First-principles data

r2SCAN meta-GGA run on Sc5Sb3N (space group P63/mcm) finished: quadrupole coupling size (N) = 0.405 MHz, highest NQR line (N) = 0.304 MHz
r²SCAN+U run on monoclinic CaEu2Cu2O6 (space group C2/c) finished: quadrupole coupling size (Cu) = 49.8 MHz, highest NQR line (Cu) = 25.2 MHz
r2SCAN meta-GGA run on orthorhombic LaCoGe2 (space group Cmcm) finished: quadrupole coupling size (Co) = 22.5 MHz, highest NQR line (Co) = 4.72 MHz
r²SCAN+rVV10 run on rhombohedral ordered PtBr0.5Cl0.5 (space group R3m) finished: quadrupole coupling size (Cl) = 6.72 MHz, highest NQR line (Cl) = 3.36 MHz
r2SCAN meta-GGA run on Rh3PdZn4 (space group I4/mmm) finished: quadrupole coupling size (Zn) = 2.15 MHz, highest NQR line (Zn) = 0.577 MHz
r²SCAN+rVV10 run on tetragonal Cs2CaYbP2 (space group P-4m2) finished: quadrupole coupling size (Ca) = 2.70 MHz, highest NQR line (Ca) = 0.578 MHz, field gradient Vzz (P) = 1.32 ×10²¹ V/m², field gradient's asymmetry (P) = 0.13
r2SCAN meta-GGA run on monoclinic KCoHfSe3 (space group P2_1/m) finished: quadrupole coupling size (Co) = 26.1 MHz, highest NQR line (Co) = 5.59 MHz, field gradient Vzz (Hf) = -4.76 ×10²¹ V/m², field gradient's asymmetry (Hf) = 0.49, quadrupole coupling size (Hf) = 388 MHz, highest NQR line (Hf) = 81.1 MHz
r²SCAN+rVV10 run on monoclinic Ca(SH)Cl (space group C2/m) finished: quadrupole coupling size (H) = 0.158 MHz, highest NQR line (H) = 0.119 MHz, field gradient Vzz (S) = 16.6 ×10²¹ V/m², field gradient's asymmetry (S) = 0.09, quadrupole coupling size (S) = 27.9 MHz, highest NQR line (S) = 14.0 MHz
r2SCAN meta-GGA run on tetragonal LuMn4Al8 (space group I4/mmm) finished: quadrupole coupling size (Mn) = 25.4 MHz, highest NQR line (Mn) = 7.50 MHz
r²SCAN+rVV10 run on orthorhombic C5H3ClCuN2O2 (space group Pbcm) finished: quadrupole coupling size (O) = 6.18 MHz, highest NQR line (O) = 1.68 MHz, field gradient Vzz (N) = -5.83 ×10²¹ V/m², field gradient's asymmetry (N) = 0.17, quadrupole coupling size (N) = 2.88 MHz, highest NQR line (N) = 2.28 MHz
r²SCAN+rVV10 run on monoclinic CuTe2I (space group P2_1/c) finished: quadrupole coupling size (I) = 272 MHz, highest NQR line (I) = 73.8 MHz
r²SCAN+rVV10 run on rhombohedral ordered Cs0.5Rb0.375K0.125H (space group R-3m) finished: quadrupole coupling size (K) = 0.845 MHz, highest NQR line (K) = 0.423 MHz
r²SCAN+rVV10 run on Na2ZrI6 (space group R-3) finished: quadrupole coupling size (Zr) = 3.28 MHz, highest NQR line (Zr) = 0.984 MHz, field gradient Vzz (I) = 20.3 ×10²¹ V/m², field gradient's asymmetry (I) = 0.03, quadrupole coupling size (I) = 338 MHz, highest NQR line (I) = 101 MHz
r2SCAN meta-GGA run on orthorhombic KSrAsO4 (space group P2_12_12_1) finished: quadrupole coupling size (Sr) = 28.4 MHz, highest NQR line (Sr) = 4.59 MHz, field gradient Vzz (As) = -1.83 ×10²¹ V/m², field gradient's asymmetry (As) = 0.26, quadrupole coupling size (As) = 13.7 MHz, highest NQR line (As) = 6.94 MHz
r²SCAN+rVV10 run on triclinic SbCl2F5 (space group P-1) finished: quadrupole coupling size (Cl) = 111 MHz, highest NQR line (Cl) = 55.3 MHz
r²SCAN+rVV10 run on triclinic C32H36Al2Cl2CrN2S2 (space group P-1) finished: quadrupole coupling size (Cr) = 17.8 MHz, highest NQR line (Cr) = 10.2 MHz, field gradient Vzz (Al) = -7.94 ×10²¹ V/m², field gradient's asymmetry (Al) = 0.76, quadrupole coupling size (Al) = 28.1 MHz, highest NQR line (Al) = 7.74 MHz